Crystal & Symmetry & Case & Functional & Remark & Surface energy [J m⁻²] \\
\hline
Ir3Zn intermetallic & No. 187 & (11-20) face, 4.1-Å-thick slab & MACE-MPA-0 (machine-learned potential) & - & 2.26 \\
Ag4CuZn5 intermetallic & No. 123 & (110) face, 8.3-Å-thick slab & r2SCAN & - & 1.07 \\
barium gallium tin arsenide (Ba2GaSnAs) & No. 11 & (010) face, 6.9-Å-thick slab & WC & doubtful: it includes the strain energy of another functional's geometry & 0.72 \\
calcium ruthenium phosphide (CaRuP) & No. 129 & (100) face, 12.1-Å-thick slab & HSE06 & doubtful: it includes the strain energy of another functional's geometry & 1.23 \\
TiTaMo2 & Cmcm & (001) surface, 6.7 Å film & HSE06 & doubtful: it includes the strain energy of another functional's geometry & 2.60 \\
Hf4InSn intermetallic & No. 124 & (101) face, 8.6-Å-thick slab & r2SCAN & - & 1.57 \\
Pt4AgZn5 & P4/mmm & (110) surface, 8.0 Å film & PBEsol & - & 1.72 \\
RbKSe5 & Cm & (010) surface, 12.6 Å film & r2SCAN & - & 0.27 \\
NaPSe3(010) slab & No. 12 & 11.5-Å-thick slab & PBEsol & - & 0.20 \\
ilmenite-type MgGeO3(10-11) slab & No. 148 & 8.2-Å-thick slab & MACE-MPA-0 (machine-learned potential) & - & 1.53 \\
Cu3Au-type TaIr3(311) slab & - & 5.9-Å-thick slab & PBEsol & - & 3.75 \\
Ru2NiCuAl4 intermetallic & No. 107 & (100) face, 8.0-Å-thick slab & PBEsol & - & 2.13 \\
LiAlTe2 & I-42d & (110) surface, 6.7 Å film & HSE06 & - & 0.38 \\
TaNbWSi6 & Fmm2 & (100) surface, 4.6 Å film & PBEsol & - & 2.25 \\
Mg5La6Ag intermetallic & No. 65 & (010) face, 16.5-Å-thick slab & HSE06 & doubtful: it includes the strain energy of another functional's geometry & 0.90 \\
MgHf2Ir3 intermetallic & No. 123 & (101) face, 15.0-Å-thick slab & r2SCAN & - & 2.40 \\
zirconium nickel silicide (ZrNiSi2) & No. 63 & (001) face, 13.4-Å-thick slab & HISS & doubtful: it includes the strain energy of another functional's geometry & 1.66 \\
Pt7Ag4 intermetallic & No. 12 & (001) face, 13.4-Å-thick slab & HISS & doubtful: it includes the strain energy of another functional's geometry & 1.59 \\
sodium zirconium sulfide (NaZrS2) & No. 166 & (11-20) face, 5.4-Å-thick slab & TM & doubtful: it includes the strain energy of another functional's geometry & 0.90 \\
Ti2TaMo6 & C2/m & (100) surface, 7.7 Å film & rev-vdW-DF2 & doubtful: it includes the strain energy of another functional's geometry & 3.09 \\
In3Te & Pnma & (001) surface, 9.7 Å film & HSE06 & doubtful: it includes the strain energy of another functional's geometry & 0.23 \\
Sc6PAs5(010) slab & No. 12 & 5.7-Å-thick slab & PBEsol & - & 1.56 \\
barium calcium zinc arsenide (BaCaZnAs2) & No. 36 & (110) face, 4.2-Å-thick slab & TM & doubtful: it includes the strain energy of another functional's geometry & 0.80 \\
alpha-NbPt3(100) slab & - & 4.6-Å-thick slab & PET-MAD-S 1.6 (machine-learned potential) & - & 1.92 \\